Calculated properties

RPBE gives SiH$_{4}$ on clean IrO$_{2}$(110) (undissociated, 0.83 molecules/nm²) (remark: the thin slab distorts; at best metastable, as a reacted form is lower in r2SCAN+rVV10) a length of the shortest adsorbate-to-surface H-Ir bond of 1.63 Å.